DFT results

dissociation of adsorbed cyclo[C(CH2CH3)CH2CH2CH2CH] into cyclo[C(CH2CH3)CH2CH2CHCH]* and H* on Ru(0001) was studied in RPBE//rev-vdW-DF2 (remark: the reactant is unbound in this method, so this means little), where its barrier height from the adsorbed reactant to the transition state equals 0.38 eV.

Within optB88-vdW//rev-vdW-DF2, the reaction MoCp(CO)2(NO)* → MoCp(CO)(NO)* + CO* on Mo(321) precovered with 1.8 (Cp) per nm² (1.67 nm² cell) (remark: the same calculation in rev-vdW-DF2 missed its lab check on clean surfaces' barriers; an adsorbed state may be short-lived) is found to have a barrier height from the adsorbed reactant to the transition state of 0.39 eV.

the reaction N2H4* → NH2NH* + H* on Rh(111) precovered with 4.0 Cl per nm² (1.01 nm² cell) was studied in RPBE//rev-vdW-DF2, where its barrier height from the adsorbed reactant to the transition state equals 1.12 eV, its reverse activation energy relative to the separately adsorbed products equals 1.00 eV and its E_TS(covered) − E_TS(clean), both relative to the gas phase equals 0.25 eV.

the decomposition of chemisorbed or physisorbed CHNC(CH3)NC to surface-bound CNC(CH3)NC and H on Co/Si-terminated CoSi(100) was studied in optB88-vdW//rev-vdW-DF2 (remark: the same calculation in rev-vdW-DF2 missed its lab check), where its barrier height from the adsorbed reactant to the transition state equals 0.80 eV.

CCHCHC(C)O(ads) → CCHCHCC(ads) + O(ads) on the Ir(211) surface was studied in r²SCAN+rVV10//rev-vdW-DF2 (remark: the same calculation in rev-vdW-DF2 missed its lab check; the barrier may be far too high, as the path may not begin at the reactant's lowest pose), where its barrier height from the adsorbed reactant to the transition state equals 1.69 eV.

Within r²SCAN+rVV10//rev-vdW-DF2, SiN(CH3)2(ads) → N(CH3)2(ads) + Si(ads) on Ni-terminated δ-Ni2Si(100) (axes b < a < c) (remark: the same calculation in rev-vdW-DF2 missed its lab check) is found to have a barrier height from the adsorbed reactant to the transition state of 0.92 eV.

the reaction cyclo[C(CH2CH3)(Si)CHCHCHCH]* → (EtCp)* + Si* on Si-terminated IrSi(011) (axes b < a < c) was studied in RPBE//rev-vdW-DF2, where its barrier height from the adsorbed reactant to the transition state equals 0.61 eV.

Within rev-vdW-DF2, dissociation of adsorbed SiH2 into adsorbed SiH and an adsorbed H atom on Si-terminated MnP-type RhSi(011) (axes b < a < c) (remark: this method missed its lab check; the saddle has no imaginary mode on a rigid slab) is found to have a barrier height from the adsorbed reactant to the transition state of 0.46 eV.

Within RPBE//rev-vdW-DF2, the reaction CoH(PF2)(PF3)* → CoH(PF2)* + PF3* on Al/Co-terminated CoAl(110) (remark: an earlier saddle may be higher) is found to have a barrier height from the adsorbed reactant to the transition state of 1.04 eV.

the dissociation of SiBrCl2* into SiCl2* and Br* on Si-terminated hexagonal MoSi2(10-11) was studied in optB88-vdW//rev-vdW-DF2 (remark: the same calculation in rev-vdW-DF2 missed its lab check; the surface itself rearranges), where its barrier height from the adsorbed reactant to the transition state equals 0.14 eV.

Within r²SCAN+rVV10//rev-vdW-DF2, *CH2CCH → *CHCCH + *H on TaSi2(10-12) (Si-terminated) (remark: the same calculation in rev-vdW-DF2 missed its lab check; the surface itself rearranges) is found to have a barrier height from the adsorbed reactant to the transition state of 0.89 eV.

Within optB88-vdW//rev-vdW-DF2, the rearrangement of adsorbed Ta(NH2)Cl4 to adsorbed Ta(HCl)(NH)Cl3 on the N-terminated (10-11) surface of ε-TaN (remark: the same calculation in rev-vdW-DF2 missed its lab check; a bond is so stretched that an adsorbate may be little more than its pieces; the barrier may be far too high, as the path may not begin at the reactant's lowest pose) is found to have a barrier height from the adsorbed reactant to the transition state of 1.66 eV.